Computed values

Formula; Space group; Case; Theory; Strain along the (001) plane normal [%]
Fe7CoPdNi5; P4mm, #99; under biaxial strain of -1.5% in the (001) plane; DFT (PBEsol); 1.701
tetragonal BFO; -; under biaxial strain of +1.6% in the (001) plane; rev-vdW-DF2; -2.178
CuAu-ordered Ga2AsSb; P-4m2; +2.4% biaxial strain in the (001) plane; r2SCAN meta-GGA; -2.068
kesterite-type copper zinc tin sulfide; -; under biaxial strain of -0.8% in the (001) plane; r2SCAN meta-GGA; 0.981
BaPbSn2O6; P4/mmm, #123; under biaxial strain of -0.8% in the (001) plane; DFT (PBE); 0.529
Ta3Mo; P4/mmm, #123; under biaxial strain of -1.5% in the (001) plane; DFT-LDA; 1.579
Cu3In2GaSe6; P-4m2, #115; under biaxial strain of -0.5% in the (001) plane; DFT (PBEsol); 0.642
ordered Ga0.4Al0.6As; I-4m2, #119; under biaxial strain of +0.8% in the (001) plane; DFT (PBE); -0.734
Pt5InP; P4/mmm, #123; under biaxial strain of +1.5% in the (001) plane; DFT (PBEsol); -1.383
TaWCo6; P4/mmm, #123; under biaxial strain of -3.6% in the (001) plane; DFT (PBEsol); 3.482
CZTSe; I-42m, #121; under biaxial strain of -1.6% in the (001) plane; DFT (PBEsol); 2.038
HfSn3Se8; I-42m, #121; under biaxial strain of +0.75% in the (001) plane; DFT (PBEsol); -0.759
t-hafnium dioxide; -; under biaxial strain of +0.75% in the (001) plane; DFT-LDA; -0.309
Mo4MnFeB4; P4/m, #83; under biaxial strain of +3% in the (001) plane; DFT (PBEsol); -2.310
Ni11Ge2Te4; P4mm; -1% biaxial strain in the (001) plane; rVV10; 1.300
Fe3Pt2Co3; P-4m2; -0.5% biaxial strain in the (001) plane; DFT (PBE); 0.613